Computed values

HSE06 on r²SCAN geometries gives a Zn atom (bonded to 4 O; 2.69 Å from the defect) at an O vacancy holding two H (charge +2; as one H on metal and a hydroxyl; the missing O was bonded to 2 Ga and 2 Zn; nearest metals Zn at 1.5 Å, Ga at 1.9 Å, Zn at 2.2 Å, Ga at 2.3 Å and Ga at 3.3 Å) in amorphous oxide with a metal composition of In:Ga:Zn = 1:3:2 (remark: such values missed their lab check; a learned potential made the glass) a quadrupole coupling C_Q of ⁶⁷Zn of 31.3 MHz.
HSE06 on r²SCAN geometries gives a Zn atom (bonded to 4 O at 1.94 to 2.12 Å) in gallium zinc oxide (amorphous, 1 Ga per 2 Zn) (defect-free, melt-quenched sample 3) (remark: such values missed their lab check; a learned potential made the glass) a quadrupole coupling C_Q of ⁶⁷Zn of 13.6 MHz.
HSE06 on r²SCAN geometries gives a Zn atom (bonded to 5 O; 3.85 Å from the defect) at interstitial H (charge -1; as H on metal; nearest metals Zn at 1.6 Å, In at 1.9 Å, In at 2.8 Å, Ga at 3.1 Å and In at 3.4 Å) in amorphous In-Ga-Zn oxide (In:Ga:Zn = 3:2:1) (remark: such values missed their lab check; a learned potential made the glass; usually not the lowest form at this charge; includes a lasting rearrangement of the glass) a quadrupole coupling C_Q of ⁶⁷Zn of -12.1 MHz.
LAK on r²SCAN geometries predicts that a Zn atom (bonded to 3 O; 3.15 Å from the defect) at an O vacancy (charge 0; the missing O was bonded to 2 Ga and 1 Zn; nearest metals Ga at 1.5 Å, Ga at 1.7 Å, Zn at 2.6 Å, Zn at 3.2 Å and Ga at 3.6 Å) in gallium zinc oxide (amorphous, 2 Ga per 1 Zn) (remark: such values missed their lab check; a learned potential made the glass) has a quadrupole coupling C_Q of ⁶⁷Zn of 52.3 MHz.